{"formula": "NaAu2CdGe2", "sg": "No. 44", "xc": "PET-OMat-S (machine-learned potential)", "frequency of the lowest Γ-point optical mode (negative values denote imaginary frequencies) [1/cm]": 35.07}
{"formula": "Hf2ZrW3N6", "sg": "No. 174", "xc": "DFT (PBEsol)", "density of states N(E) averaged over approximately E_F ± 0.4 eV [states/eV per atom]": 0.120, "ΔE_mix vs. P-6 HfWN2 and P-6 ZrWN2 [meV atom⁻¹]": 1.303}
{"formula": "(10-10) 2H-SiC surface", "case": "8.0-Å-thick slab passivated with hydrogen", "expt.": "bulk SiC (2H, P63mc): band gap 3.2 eV", "xc": "PBE+D4", "calculated band-gap energy [eV]": 2.96}
{"formula": "CuZnS2", "sg": "P3m1", "case": "Au substituting for Cu, under +2% of biaxial strain in the (0001) plane, 1 in 9", "xc": "PET-OMat-S (machine-learned potential)", "ΔE_sub [eV]": 0.71}
{"formula": "Hf3ZrSe8", "sg": "No. 10", "case": "atomically thin sheet, 2 ML", "xc": "PET-OMAD-S+D3(BJ) (machine-learned potential)", "energy of cleavage [J/m²]": 0.77}
{"formula": "Hf4N3", "sg": "R3m", "case": "B substituting for N (site 1 of 3), 16.7% B", "xc": "DFT (PBE)", "remark": "doubtful: the average over energy may be far from the value at the Fermi level itself, and can even change the other way", "density of states N(E) averaged over approximately E_F ± 0.4 eV [states/eV per atom]": 0.515}
{"formula": "ZnCl2", "sg": "P42/nmc", "case": "sheet, 3 layers", "xc": "PBE+D3", "ionization potential [eV]": 7.68}
{"formula": "β-Ga2O3", "sg": "C2/m", "case": "(100) surface, 17.9 Å film", "xc": "DFT (PBEsol)", "average nearest-neighbor distance [Å]": 1.867, "slab thickness d between the centres of the outermost atoms [Å]": 16.03, "shortest interatomic contact [Å]": 1.829}
{"formula": "Si", "case": "(001) film, about 10 Å thick, with Ge for the outermost Si", "xc": "DFT-LDA", "remark": "doubtful", "density of states N(E) averaged over approximately E_F ± 0.2 eV [states/eV per atom]": 0.388}
{"formula": "(110) quaternary Heusler VFeCoAl surface", "sg": "No. 216", "case": "d_slab = 4.0 Å", "xc": "r2SCAN meta-GGA", "remark": "doubtful: it includes the strain energy of another functional's geometry", "E_surf [J/m²]": 2.47}
{"formula": "TaW2", "sg": "No. 69", "xc": "DFT (PBE)", "remark": "doubtful: it includes the strain energy of another functional's geometry", "formation energy [eV atom⁻¹]": -0.05}
{"formula": "(010) FeNiB2 surface", "sg": "No. 11", "case": "d_slab = 9.1 Å", "xc": "rev-vdW-DF2", "remark": "doubtful", "calculated band-gap energy [eV]": 0.00}
{"formula": "(11-20) AlVC2 surface", "sg": "No. 160", "case": "d_slab = 6.5 Å", "xc": "DFT (PBE)", "calculated minimum direct band gap [eV]": 0.746}
{"formula": "(001) LaNiSi2 surface", "sg": "No. 63", "case": "d_slab = 6.1 Å", "xc": "DFT (PBEsol)", "workfunction [eV]": 3.84}
{"formula": "Y3SeS2", "sg": "No. 71", "xc": "DFT (PBE)", "density of states N(E) averaged over approximately E_F ± 0.4 eV [states/eV per atom]": 0.428}
{"formula": "cubic BAs", "expt.": "band gap 1.82 eV (zincblende)", "xc": "r²SCAN+D3(BJ)", "calculated band-gap energy [eV]": 1.39}